Computed values

* Pt2Au (space group Immm): GGA-PBEsol electrical resistivity at 300 K 8.9 μΩ-cm
* Ge3TeSe8 (space group R-3m): rVV10 (remark: without LO-TO splitting) top zone-centre optical mode 245 cm⁻¹
* S8 Ta1 V2 W1 (space group Pmm2, No. 25), +2.4% biaxial strain in the (010) plane, other dimensions held: HSEsol largest local magnetic moment (spin contribution) 1.503 μ_B
* Mg1 Pt1 Si1 (space group F-43m, No. 216): GGA-PBEsol elastic constant C44 30.26 GPa, νH 0.382, longitudinal acoustic velocity (polycrystalline average) 4.538 km s⁻¹, vt (polycrystal) 1.980 km s⁻¹, θD^el 257.6 K
* AuAg4In (space group Pm): GGA-PBEsol DOS within ~0.4 eV of EF 0.277 states/eV per atom, maximum phonon frequency at Γ (simulation cell) 185.5 cm⁻¹
* ordered Ba0.5Ca0.5Mg (space group P4/mmm, No. 123): r2SCAN meta-GGA bulk modulus 20 GPa
* Au1 Br1 Cs2 (space group R-3m, No. 166): B1WC computed Eg 3.72 eV
* indium vanadate-V, +3% biaxial strain in the (001) plane: DD-RSH-CAM computed lowest direct band-gap energy E_dir 3.960 eV
* B2 Ge1 Mg1 N4 (space group I-42m, No. 121), at 8 GPa: r2SCAN meta-GGA unit cell dimension a 3.969 Å, lattice parameter c 8.342 Å, crystal density 4.413 g/cm^3, average nearest-neighbour interatomic distance 1.695 Å, min. B–1NN distance 1.633 Å, maximum distance from B to its first-shell neighbors 1.633 Å
* Te4 V1 W1 (space group P-6m2, No. 187): optB86b-vdW formation energy from the elements -0.18 eV/atom
* Cd4S2SeTe (space group I-4m2), at 1.5 GPa: r2SCAN meta-GGA DOS within ~0.2 eV of EF 0.113 states/eV per atom
* Ca1 Cd2 O3 (space group P-3m1, No. 164): WC volume per atom 13.1 Å³ per atom
* Ba1 N3 V1 (space group Cmcm, No. 63), at 8 GPa: GGA-PBEsol computed Eg 0.00 eV
* Cd2 Cu1 Mg1 Se4 (space group I-42m, No. 121): HSE06 hybrid DFT computed Eg 0.00 eV
* IrPtNiSi3 (space group R3m): SG4 volume per atom 14.6 Å³ per atom
* InAl4As4Sb (space group Imm2): GGA-PBEsol computed lowest direct band-gap energy E_dir 0.858 eV
* Al5 Cu4 Ni1 (space group P4/mmm, No. 123): r2SCAN meta-GGA unit cell dimension a 2.951 Å, lattice parameter c 14.52 Å, crystal density 5.878 g/cm^3, average nearest-neighbour interatomic distance 2.529 Å
* Nb1 S4 Y1 (space group C2/c, No. 15): GGA-PBEsol (remark: doubtful: the gap is so narrow that the bands may be inverted) hole eff. mass (directional harmonic avg.) 0.388 m_0
* Ba2MgAu (space group P3m1): GGA-PBEsol volume per atom 41.3 Å³ per atom
* Cu1 La1 S2 (space group P3m1, No. 156), +1.5% shear strain between [0001] and [1-100]: GGA-PBEsol lowest Γ-point phonon frequency excluding acoustic modes (imaginary reported as negative) 73.23 cm⁻¹
* BeCd2ZnTe4 (space group R3m): HSE06 hybrid DFT computed lowest direct band-gap energy E_dir 1.923 eV
* As1 H1 Mg2 (space group R-3m, No. 166): GGA-PBEsol formation energy from the elements -0.38 eV/atom
* Cd1 Pb2 Se4 Sn1 (space group R3m, No. 160): WC (remark: doubtful: the gap is so narrow that the bands may be inverted) hole eff. mass (directional harmonic avg.) 0.214 m_0
* La4 Pb1 Rh4 Si3 (space group I4mm, No. 107): HSE06 hybrid DFT lowest Γ-point phonon frequency excluding acoustic modes (imaginary reported as negative) 75.86 cm⁻¹